r2SCAN meta-GGA gives the (121) GdScS$_3$ surface [Pnma] (terminated by S over 2 S, S and S, from the bulk band edges) an IP of 6.32 eV. r2SCAN meta-GGA predicts that the (101) Ca$_2$Ru$_2$O$_7$ surface [Ima2] (terminated by a half layer of O over O and 2 O, from the bulk band edges) has an IP of 5.57 eV. r2SCAN meta-GGA gives the (001) chalcopyrite MgGeAs$_2$ surface (terminated by a half layer of As over MgGe, from the bulk band edges) an IP of 5.29 eV. HSE06 hybrid DFT predicts that the (010) surface of ZnH2Se2O8 [P21/c] (ending in O (out of 3 O) over Se, 2 O (out of 3 O), O and ZnH, from the bulk band edges) has an IP of 11.01 eV. r²SCAN+rVV10 predicts that the (100) Cs$_2$MgCl$_4$ surface [Pnma] (terminated by Cs over a half layer of Cl and Cs, from the bulk band edges) has an IP of 6.27 eV. HSE06 hybrid DFT predicts that the (0001) WMoS$_4$ surface [P-6m2] (terminated by S over Mo, from the bulk band edges) has an IP of 5.58 eV. r2SCAN meta-GGA gives the (001) alpha-PbO2-type MgF$_2$ surface (terminated by F over Mg, from the bulk band edges) an IP of 9.80 eV. HSE06 hybrid DFT predicts that the (110) BeGeN$_2$ surface [Pna2$_1$] (terminated by GeN over GeN and BeN, from the bulk band edges) has an IP of 6.91 eV. r²SCAN+rVV10 predicts that a triclinic C6H4AgN5(021) slab [P-1, No. 2] (H-terminated, with AgCNH2 beneath, from the bulk band edges) has an IP of 5.79 eV. HSE06 hybrid DFT gives the (101) tetragonal YOF surface (terminated by F over O, from the bulk band edges) an IP of 5.55 eV. r²SCAN+rVV10 gives the (100) surface of Cd4TeSe3 [P-43m] (ending in half a plane of Cd over TeSe, from the bulk band edges) an IP of 5.49 eV. r2SCAN meta-GGA gives the (100) surface of Ba4Hf3TiO12 [Amm2] (ending in BaO over HfO2, BaO, HfO2, BaO and HfO2, from the bulk band edges) an IP of 3.90 eV. r2SCAN meta-GGA gives the (210) surface of Sr6ZrO8 [Fm-3m] (ending in ZrO2 (out of Sr2ZrO2) over O, from the bulk band edges) an IP of 5.03 eV. HSE06 hybrid DFT gives the (100) CaFe2O4-type SrY$_2$O$_4$ surface (terminated by a half layer of Sr over O, from the bulk band edges) an IP of 4.50 eV. r2SCAN meta-GGA gives the (100) PtAuF$_6$ surface [P-1] (terminated by a half layer of AuF$_2$ over F, from the bulk band edges) an IP of 8.27 eV. r2SCAN meta-GGA gives the (010) surface of Cu2CdSnSeS3 [Cm] (ending in CuS over CuS, from the bulk band edges) an IP of 5.68 eV.